{"formula": "MnTe", "sg": "No. 194", "case": "at 2 GPa", "xc": "SCAN", "remark": "doubtful", "density of states within about 0.2 eV of the Fermi level [states/eV per atom]": 0.098}
{"formula": "hcp Li", "sg": "No. 194", "xc": "PBEsol", "density of states within about 0.2 eV of the Fermi level [states/eV per atom]": 0.488, "mean Fermi velocity [10⁵ m/s]": 7.628}
{"formula": "1T-TiTe2", "sg": "P-3m1", "case": "-2.4% biaxial strain in the (0001) plane, other dimensions held", "xc": "LDA", "density of states within about 0.2 eV of the Fermi level [states/eV per atom]": 0.501, "mean Fermi velocity [10⁵ m/s]": 4.488}
{"formula": "Co4BC", "sg": "No. 97", "xc": "WC", "density of states within about 0.2 eV of the Fermi level [states/eV per atom]": 1.096, "spin polarisation near the Fermi level [%]": -50.62, "largest spin moment on one atom [μB]": 0.908}
{"formula": "AlB2", "sg": "No. 191", "case": "-3% biaxial strain in the (0001) plane", "xc": "AM05", "density of states within about 0.2 eV of the Fermi level [states/eV per atom]": 0.126}
{"formula": "V2CaAs2", "sg": "No. 164", "case": "+1.5% biaxial strain in the (0001) plane", "xc": "rSCAN", "density of states within about 0.2 eV of the Fermi level [states/eV per atom]": 0.451}
{"formula": "AlAg6Sb", "sg": "No. 25", "xc": "LDA", "density of states within about 0.2 eV of the Fermi level [states/eV per atom]": 0.252}
{"formula": "MoVTaSi6", "sg": "No. 3", "xc": "WC", "density of states within about 0.2 eV of the Fermi level [states/eV per atom]": 0.402}
{"formula": "Ni3CoSi4", "sg": "No. 146", "xc": "PBEsol", "density of states within about 0.2 eV of the Fermi level [states/eV per atom]": 0.273}
{"formula": "Ti4B3C", "sg": "No. 6", "case": "+2.4% biaxial strain in the (001) plane, other dimensions held", "xc": "PBE", "density of states within about 0.2 eV of the Fermi level [states/eV per atom]": 0.504, "energy relative to the unstrained cell [meV/atom]": 18.94, "mean in-plane stress, positive in tension [GPa]": 11.76}
{"formula": "CuMgPBr", "sg": "No. 25", "xc": "PBEsol", "density of states within about 0.2 eV of the Fermi level [states/eV per atom]": 0.283, "mean Fermi velocity [10⁵ m/s]": 4.267}
{"formula": "monoclinic CuF2", "xc": "PBE", "remark": "not the ground state; doubtful", "density of states within about 0.2 eV of the Fermi level [states/eV per atom]": 0.256, "spin polarisation near the Fermi level [%]": -53.97}